formula	symmetry	system	functional	remark	result
La2Ni9Si	Cmmm	Y substituting for La, 1 in 6	PET-OMat-S (machine-learned potential)	-	substitution energy -0.29 eV
Eu$_2$H$_3$Br	P$\bar{3}$m1	neutral interstitial He, relative to the pure elements, supercell of 24 atoms	DFT-HSE06	doubtful: it includes the strain energy of another functional's geometry	formation energy 1.24 eV
TaBa$_5$N$_4$F$_2$	Amm2	neutral native N interstitial, simulation box of 36 atoms	DFT-PBEsol	-	density of states within about 0.4 eV of the Fermi level 0.001 states/eV per atom
Cd$_2$Pb$_4$Se$_5$Te	P$\bar{3}$m1	neutral Pb monovacancy (site 2 of 2), relative to the pure elements, supercell of 36 atoms	vdW-DF3-opt2	doubtful: it includes the strain energy of another functional's geometry	formation energy 2.06 eV
AuBa$_2$N(11$\bar{2}$0) slab	R3m	4.0 Å thick	HISS	doubtful: it includes the strain energy of another functional's geometry	surface energy 0.25 J/m2
ScRh6P4	P-6	Ru substituting for Rh (11-fold site), 1 in 18	DFT-r2SCAN	doubtful: the cells may differ in a second way, such as a distortion that only some of them made, so their differences needn't come from the stated change	lattice constant a 6.930 Å; lattice constant c 3.692 Å; mean distance from the doped site to its 11 nearest neighbours 2.676 Å; change in volume per atom -0.127 %
PtTeSe$_4$	P$\bar{1}$	free-standing 2D crystal, 1 ML	optB88-vdW	-	calculated smallest direct gap 0.720 eV
Pb$_3$S$_2$Te	C2/c	Ag substituting for Pb (site 1 of 2), 1 of 18 replaced	DFT-PBEsol	doubtful	substitution energy 1.11 eV
PtY$_2$Te(11$\bar{2}$0) slab	R3m	8.3 Å thick	DFT-r2SCAN	-	surface energy 1.04 J/m2
MgCdSTe	R3m	(11-20) surface, 6.5 Å film	DFT-HSE06	-	mean distance to the nearest neighbour 2.525 Å; distance between the film's outermost nuclei 5.062 Å; shortest distance between two atoms 2.361 Å
Al$_3$Zn$_4$AgY$_2$	C222	Cd substituting for Zn (site 2 of 3), 1 of 12 replaced	DFT-HSE06	doubtful: it includes the strain energy of another functional's geometry	substitution energy 0.33 eV
NiGe4	P4/nbm	(001) surface, 10.4 Å film	DFT-HSE06	-	density of states within about 0.2 eV of the Fermi level 0.272 states/eV per atom
HfTiAuCu	P4mm	-	MACE-MPA-0 (machine-learned potential)	-	formation energy -0.32 eV/atom
Sn$_6$Rh$_4$La	I$\bar{4}$2m	-	DFT-r2SCAN	-	density of states within about 0.4 eV of the Fermi level 0.405 states/eV per atom
Hf$_4$GeC$_2$P	P$\bar{6}$m2	-	HSEsol	-	calculated band gap 0.00 eV
Sn$_2$PbInTi$_8$	Imm2	-	DFT-r2SCAN	-	mean distance from In to its 11 nearest neighbours 2.938 Å
SnTi$_2$NbS$_8$	C2	free-standing 2D crystal, 2L	DFT-r2SCAN	-	work function 5.76 eV
AlZn$_2$Y$_3$Mg$_3$	P$\bar{6}$2m	-	HISS	-	calculated band gap 0.00 eV
ZnAuMg$_2$Ba	I4mm	neutral Mg monovacancy, simulation box of 25 atoms	DFT-r2SCAN	-	density of states within about 0.4 eV of the Fermi level 0.610 states/eV per atom
AgPtLa$_2$Mg$_4$	Amm2	-	PET-OMAD-S (machine-learned potential)	-	formation energy -0.43 eV/atom
Cu$_5$AgCo	P1	Fe substituting for Cu (next to 1 Ag, 1 Co and 10 Cu), 1 of 20 replaced	DFT-PBEsol	doubtful: the cells may be in different spin or electronic states, so their differences needn't come from the stated change	substitution energy 0.42 eV
GaInPAs	P2	Pb substituting for In (site 1 of 2), 1 of 6 replaced	DFT-r2SCAN	doubtful	substitution energy 1.58 eV
scheelite-type MoCaO$_4$(101) slab	I4$_1$/a	9.5 Å thick	AM05	-	ionization energy 5.84 eV
MgAgAs-type PtTiGe	-	Mo substituting for Ge, 12.5% Mo doping	PBEsol+DMFT	-	largest lasting moment of a d shell in the paramagnet 1.110 μB; largest instantaneous moment of a d shell 2.080 μB
Bi$_2$Mg$_2$Ba	I4/mmm	-	HISS	-	calculated band gap 0.71 eV
AuI	Cmme	S substituting for I, 1 of 16 replaced	r2SCAN+rVV10	doubtful: it includes the strain energy of another functional's geometry	substitution energy 1.15 eV
GeSi$_4$C$_2$	Cm	neutral interstitial H, relative to the pure elements, supercell of 42 atoms	DFT-PBEsol	-	formation energy 0.31 eV
Al$_3$GaPt$_4$La$_2$	P$\bar{4}$m2	neutral interstitial H, relative to the pure elements, supercell of 40 atoms	DFT-PBEsol	-	formation energy -0.15 eV
Al$_2$In$_2$NAs$_3$	Amm2	neutral As monovacancy (site 2 of 2), relative to the pure elements, supercell of 32 atoms	DFT-PBEsol	-	formation energy 0.87 eV
Y3N2	R-3m	neutral N interstitial, 35-atom cell, N-rich	DFT-HSE06	doubtful: it includes the strain energy of another functional's geometry	formation energy -3.04 eV
Al$_3$Ga$_2$RuSc$_3$	P31m	Sn substituting for Ga, 1 of 6 replaced	DFT-HSE06	-	density of states within about 0.4 eV of the Fermi level 0.357 states/eV per atom
ZrMgN$_2$	Pnma	-	DFT-HSE06	-	volume 13.2 Å³/atom